r2SCAN meta-GGA predicts that Pd at the (10-12)[1-210] symmetric tilt grain boundary in hcp Ru (most stable site, one solute atom per 0.69 nm²) has a d_min(Pd-Ru) at the Pd solute of 2.59 angstrom, a net Bader charge of the Pd solute of -0.25 e and a Voronoi volume V_V of solute Pd of 15.2 Å^3.
r2SCAN meta-GGA predicts that a hydrogen interstitial adjacent to a silicon vacancy in α-quartz SiO₂ (charge +1, C1 symmetry, local vibrational mode: the highest of 3 found about its light atoms, mainly a stretch of O-H) (remark: further local modes may be missing; may depend on the cell's size and k-points) has a harmonic frequency shift on replacing the defect's hydrogen with deuterium of -1034.1 cm^-1, a harmonic frequency ratio r = ω(H)/ω(D) for deuterium substitution of the defect's hydrogen of 1.373 and a harmonic wavenumber shift Δν for ¹⁸O-for-¹⁶O substitution at one oxygen atom 0.96 Å from the defect's hydrogen of -12.5 cm^-1.
rev-vdW-DF2 predicts that SiH₂SiH₂ on Si-terminated hexagonal MoSi₂(101̄1) (remark: some starts fell apart, so it may be short-lived) has a shortest bond from adsorbate Si to surface Si of 2.35 angstrom, a nearest surface Mo distance from adsorbate Si of 2.54 angstrom, a nearest surface Mo distance from adsorbate H of 1.82 angstrom, a nearest surface Si distance from adsorbate H of 1.65 angstrom, a longest Si–H bond in the adsorbed species of 1.72 angstrom and a Si–Si bond length in the adsorbate of 2.33 angstrom.
B2GP-PLYP-D3(BJ)//ωB97X-D3(BJ) gives gaseous AsMe3 (name: trimethylarsine) a vertical ionization potential of 8.58 eV and an AIE of 7.92 eV.
HSE06 + Boltzmann transport with a constant relaxation time predicts that alpha-BaAl₂Ge₂ (r2SCAN-optimized geometry with lattice parameters b < a < c) (remark: the same calculation in r2SCAN missed its lab check on Hall coefficients for a constant mean free path; its Fermi surface is small, so slight doping could change this greatly; the mean Hall coefficient's sign depends on the scattering that is assumed; so anisotropic that a polycrystal's value can lie far from the mean) has a low-field ordinary Hall constant at 295 K for a field applied along the a direction (positive if hole-like) of -7.99 ×10⁻¹⁰ m³/C, an ordinary Hall coefficient R_0 at 295 K in a weak field parallel to b (negative for electron-like carriers) of -114 ×10⁻¹⁰ m³/C, a weak-field ordinary Hall constant at 295 K for a c-axis field (positive if hole-like) of -445 ×10⁻¹⁰ m³/C and an orientationally averaged weak-field ordinary Hall coefficient at 295 K of -189 ×10⁻¹⁰ m³/C.
RPBE//rev-vdW-DF2 gives breakdown of Zn(C₂H₅)₂* into Zn(C₂H₅)* and C₂H₅* on an Ir(111) surface carrying a preadsorbed Zn layer of 15.5 atoms per nm² (simulation cell of 1.03 nm² in the surface plane) an E_a,app (from the gas-phase reactant) of 0.81 eV and a ΔΔE_TS (covered − clean, each vs. gas phase) of 0.82 eV.
r2SCAN+rVV10//rev-vdW-DF2 predicts that niobium phosphide (Nb₂P) (Pmma, orthorhombic) (remark: not checked against measurements) has a harmonic Gibbs free energy of formation at 200 °C from solid Nb and black phosphorus of -0.915 eV atom⁻¹, a harmonic Gibbs free energy of formation at 300 °C from solid Nb and black phosphorus of -0.908 eV atom⁻¹ and a harmonic Gibbs free energy of formation at 400 °C from solid Nb and black phosphorus of -0.900 eV atom⁻¹.
DD-r2SCAN predicts that sulfur on the oxygen site in monoclinic HfO₂ (3-fold Hf-coordinated O site, mean distance 2.08 Å, total magnetic moment 0 μB for q = 0 and 1 μB for q = -1) (remark: the host also self-traps holes; such values missed their lab check) has a full width at half maximum of the emission band at 0 K for hole capture at charge -1 of 0.52 eV.
harmonic transition-state theory on RPBE//rev-vdW-DF2 predicts that splitting of chemisorbed MoO₂Cl into adsorbed MoOCl and an oxygen adatom on Si-terminated Mo₃Si(110) (remark: the barrier may be far too high, as the path may not begin at the reactant's lowest pose) has a decadic logarithm of the forward rate coefficient in s⁻¹ at 200 °C of 2.6, a decadic logarithm of the forward rate coefficient in s⁻¹ at 300 °C of 4.4, a decadic logarithm of the forward rate coefficient in s⁻¹ at 400 °C of 5.7 and a log10(k_rev/s⁻¹) at 300 °C, per site at unit coverages of 5.7.
scalar-relativistic r2SCAN gives an isolated neutral N–Bi atom pair (lowest state found, a positive value means Bi is the positive end of the dipole) a μ(R = 1.1 Å) of -1.28 D, a μ(R = 1.2 Å) of 0.20 D, a μ(R = 1.3 Å) of 1.31 D, a μ(R = 1.4 Å) of 2.12 D, a μ(R = 1.5 Å) of 2.72 D and a μ(R = 1.6 Å) of 3.16 D.
HSE06 hybrid DFT gives V_O near the a-HfO₂/a-InGaZn₄O₇ interface (mixed Ga/Zn coordination (2 Ga, 2 Zn), 5.1 Å inside a-InGaZn₄O₇ from interface 2) (remark: one site in one model; a metastable level; the glass itself may hold the carrier; the defect moves or rebonds away from this site; this method missed its lab check) a +1/0 trap level above the valence band edge of amorphous InGaZn₄O₇ of 1.77 eV, an E_C − E_t (+1/0, a-InGaZn₄O₇) of 0.70 eV, a +1/0 trap level above the valence band edge of amorphous HfO₂ of 1.80 eV and an E_C − E_t (+1/0, a-HfO₂) of 3.75 eV.
harmonic transition-state theory on r2SCAN+rVV10//rev-vdW-DF2 predicts that the reaction SiF2* → SiF* + F* on Mo(110) (remark: the same calculation in rev-vdW-DF2 missed its lab check on barriers) has a decadic logarithm of the forward rate coefficient in s⁻¹ at 200 °C of 8.8, a decadic logarithm of the forward rate coefficient in s⁻¹ at 300 °C of 9.5, a decadic logarithm of the forward rate coefficient in s⁻¹ at 400 °C of 9.9, a log10(k_rev/s⁻¹) at 300 °C, per site at unit coverages of 4.8 and a log10 of the probability of reaction per surface impingement from the gas at 300 °C of 0.0.
r2SCAN-D4//ωB97X-D3(BJ) predicts that the gas-phase dissociation MoCl3(NEt2) → MoCl3 + NEt2 (remark: not checked against measurements) has a D_0 of 2.89 eV.
DFT (PBEsol) gives the wurtzite polymorph of ZnO with S substituting for 4.17 of every 100 anions (Zn₄₈O₄₆S₂ periodic cell, no epitaxial constraint, relaxed lattice) (remark: the same calculation in r2SCAN+rVV10 missed its lab check) an ε_∞,⊥ of 5.31 and an ε_∞,∥ of 5.41.
HSE06 ΔSCF on r2SCAN geometries predicts that the O atom (of those within 4 Å) whose 1s level changes most at an O vacancy (charge +2) in amorphous In-Ga-Zn oxide (In:Ga:Zn = 1:3:6) (remark: not checked against measurements; a learned potential made the glass; some sites aren't minima in HSE06; some sites include a lasting rearrangement of the glass) has an O 1s binding energy shift scatter (1σ, 17 sites) of 0.49 eV.
HSE06 (relaxed in HSE06) predicts that (O₂)_i in low-density a-InGaZnO₄ (ρ = 5.53 g cm⁻³) (at the edge of a void, where it stays an S = 1 O₂ molecule at net charge 0, one O with no metal neighbor and the other attached to Zn at 2.38 Å) (remark: a learned potential made the glass; not checked against measurements, and a related check on crystals missed; one site in one model) has an effective U of the defect of 0.35 eV.
r2SCAN meta-GGA predicts that an extra Al atom in amorphous silicon oxycarbide with 9% C and no H (charge 0, mean over cells' lowest sites) (remark: the glass is a bond-switching model) has a Bader effective charge of Al, positive for electron loss of 2.07 e and a total magnetization of 1 Bohr magnetons.
HSE06 on r2SCAN geometries gives a Zn atom (neighbours O at 1.97, 1.98 and 2.00 Å; H at 1.66 Å; nearest metal Zn at 2.99 Å; 1.66 Å from the defect) at interstitial H (charge -1; as H on metal; nearest metals Zn at 1.7 Å, Zn at 1.7 Å, Ga at 2.8 Å, Zn at 3.0 Å and In at 3.1 Å) in amorphous In-Ga-Zn oxide (In:Ga:Zn = 5:1:6) (remark: such values missed their lab check; a learned potential made the glass; usually not the lowest form at this charge) a ⁶⁷Zn NMR quadrupolar coupling parameter C_Q of 19.1 MHz and an EFG asymmetry parameter η of 0.64.
optB88-vdW//rev-vdW-DF2 predicts that cyclo[C(CH)CCCHCH]* → CHCCHCHCC* on Si-terminated IrSi(011) (b < a < c) (remark: the same calculation in rev-vdW-DF2 missed its lab check; the barrier may be too low, as DFT didn't follow the whole path) has an activation energy (E_a) relative to the adsorbed reactant state of 1.89 eV.
r2SCAN meta-GGA gives a platinum interstitial in beta-Si₃N₄ (P6₃/m, hexagonal) (μ_tot(q = -1) = 1 μB, μ_tot(q = -2) = 0 μB) (remark: one charge is never the lowest (negative U); such barriers missed their lab check, and real ones can be far lower) a classical e⁻ capture barrier (CCD curve crossing, q_initial = -1) of 0.20 eV, a Marcus-theory energy barrier to electron capture, initial charge -1 of 0.22 eV, a classical activation energy for hole capture at charge -2, from the CC diagram of 2.45 eV and a nonradiative hole capture barrier in the Marcus approximation, charge state -2 before capture of 1.69 eV.
ωB97M-V//ωB97X-D3(BJ) gives gaseous GaCl2(StBu) (name: (tert-butanethiolato)dichlorogallium) a gallium 4s content of the orbital containing the added electron in the relaxed negative ion of 32 %, a gallium 4p content of the orbital containing the added electron in the relaxed negative ion of 22 %, a chlorine 3p content of the orbital containing the added electron in the relaxed negative ion of 19 %, a sulfur 3p content of the orbital containing the added electron in the relaxed negative ion of 17 %, a contribution from outside the free atoms' occupied shells to the extra electron's orbital in the optimised anion of 8 % and an rms radius of the anion orbital holding the extra electron after geometry relaxation of 2.2 angstrom.
optB88-vdW//rev-vdW-DF2 predicts that the reaction Hf(N(CH3)2)2N* + H* → Hf(N(CH3)2)N* + HN(CH3)2* on Hf/N-terminated HfN(100) (remark: the same calculation in rev-vdW-DF2 missed its lab check; the program warned about an electronic state; the saddle is only one stage's, and another may be higher; a much lower path may exist; DFT didn't follow the whole path) has an activation energy relative to the separately adsorbed reactants of 2.60 eV.
r2SCAN + one-dimensional multiphonon theory with HSE06 coupling gives W on Ga's site in wurtzite GaN (P63mc) (net spin 1 μB at charge +2 and 2 μB at charge +1) (remark: from an extrapolated curve; other routes probably dominate; such values missed their lab check badly, and real capture can be far faster) a direct multiphonon hole capture cross-section at 300 K, charge state +1 of 1.7e-22 cm².
DFT (PBEsol) predicts that Pt₂CuAl intermetallic (P4/mmm, tetragonal) (geometry optimized at the r²SCAN level) has an average carrier speed at the Fermi level of 7.21 ×10⁵ m/s.